Simulation summary

In₄SSe₃Te₂ (R3m) by r2SCAN+D4 (remark: doubtful: it includes the strain energy of another functional's geometry) -> formation energy per atom -0.5 eV/atom
LaPtTe (P-6m2) by r2SCAN+rVV10 -> formation energy per atom -1.3 eV/atom
Na₂CdHfSe₂Te₂ (Fmm2) by DFT-r2SCAN -> formation energy per atom -1.0 eV/atom
ZnCo₂Ga (Fm-3m) by DFT-PBEsol -> formation energy per atom -0.2 eV/atom
TiMo₂Ga₉ (Fmmm) by vdW-DF3-opt1 -> formation energy per atom -0.2 eV/atom
Hg₃Mg₃Se₅Te (P3m1) by MACE-MPA-0 (machine-learned potential) -> formation energy per atom -0.7 eV/atom
BaCa2Ag (P4/mmm) by DFT-PBEsol -> formation energy per atom -0.1 eV/atom
AlGa₃P₂N₂ (I4/mmm) by DFT-PBEsol -> formation energy per atom 0.1 eV/atom
In₂B₃As₂Sb₃ (Imm2) by SCAN+rVV10 -> formation energy per atom 0.3 eV/atom
Lu2In (P63/mmc) by r2SCAN+SOC -> formation energy per atom -0.4 eV/atom
PbO2 (Pnma) by vdW-DF-cx (remark: doubtful: it includes the strain energy of another functional's geometry) -> formation energy per atom -1.0 eV/atom; vs measured: PbO2 (plattnerite, P42/mnm): formation enthalpy -277.4 kJ/mol (298.15 K)
Sc₂PBi (P6₃/mmc) by DFT-r2SCAN -> formation energy per atom -1.3 eV/atom
MoAg (Amm2) by vdW-DF-C09 (remark: doubtful: it includes the strain energy of another functional's geometry) -> formation energy per atom 0.5 eV/atom
In₂Al₃As₃Bi₂ (Imm2) by DFT-r2SCAN -> formation energy per atom -0.3 eV/atom
AlAsO4 (P2/c) by DFT-r2SCAN -> formation energy per atom -2.1 eV/atom; vs measured: AlAsO4 (P3121): formation enthalpy -1431.1 kJ/mol, or -2.4721 eV/atom (298.15 K)
Zn₃TiRh₄ (P4/mmm) by DFT-r2SCAN -> formation energy per atom -0.7 eV/atom